Simulation summary

crystal; space group; case; functional; remark; surface energy γ [J/m^2]
IrAg₂Zn₈; Immm; (001) facet, film thickness 5.7 Å; DFT-LDA; doubtful: it includes the strain energy of another functional's geometry; 1.53